First-principles data

HISS + transition-state theory with r2SCAN prefactors run on low-density a-InGaZnO4 (5.53 g/cm³) with interstitial H, structure 8, 168 atoms per cell (remark: a learned potential made the glass; the activation energy is too high, to judge by measurements) finished: log10 of the defect's diffusivity in cm²/s (charge +1, at 100 °C) = -21.6, log10 of the defect's diffusivity in cm²/s (charge +1, at 200 °C) = -17.2
optB86b-vdW on r2SCAN geometries run on RhAl (space group Pm-3m), K on Al's site, rich limits set by the pure elements or spontaneous vacancies, ignoring other compounds (remark: not checked against measurements) finished: solution energy (Rh-rich, K from bulk K) = 3.10 eV, solution energy (Al-rich, K from bulk K) = 4.83 eV
rev-vdW-DF2 run on clean Ag(111) single-crystal surface, ordered monolayer of the alcohol C12H26O (R-OH → RO* + ½ H2, R = dodecyl), surface density 5.56 molecules per nm², 2 in each cell (remark: this kind of calculation missed its lab check; such tilts were far too large) finished: mean tilt of the tails from the surface normal = 27.5 degrees
PBEsol on rescaled r2SCAN geometries run on Mo (molybdenum) (space group Im-3m, No. 229), interstitial H paired with Al substituting for Mo, 108-site supercell, pair separation 3.62 Å, 1 common host neighbor, H coordinated by 4 Mo (remark: not checked against measurements) finished: binding energy (positive if they attract) = 0.044 eV